Simulation summary

- rutile polymorph of TiO<sub>2</sub>, I212121 phase, (001) film, biaxial strain of +0.5%: r²SCAN+rVV10 (remark: not checked against measurements; its symmetry isn't settled) share of O in the valence band edge 0.96, share of Ti in the conduction band edge 0.96
- Ruddlesden-Popper Sr4Ti3O10 with 1 La for Sr and 1 Al for Ti in 2 formula units, lowest arrangement found, stress-free, space group C2: r²SCAN+rVV10 (remark: not checked against measurements) share of O in the valence band edge 0.97, share of Ti in the conduction band edge 0.95